- (2×1)-reconstructed Ge(100) surface with each dimer atom capped by a single H, etch step (*Ge)2(*GeH)GeH + HF(g) + NH3(g) → (*Ge)2(*GeH)GeF + H2(g) + NH3(g) (HF replacing H, with NH3 as the proton's relay), cell area 1.28 nm²: r2SCAN+rVV10 Ge-F distance at the transition state (a bond that the reaction forms) 1.82 Å, N-H distance at the transition state (a bond that the reaction forms) 1.02 Å, H-H distance at the transition state (a bond that the reaction forms) 1.06 Å, F-H distance at the transition state (a bond that the reaction breaks) 2.59 Å, N-H distance at the transition state (a bond that the reaction breaks) 1.25 Å, Ge-H distance at the transition state (a bond that the reaction breaks) 1.82 Å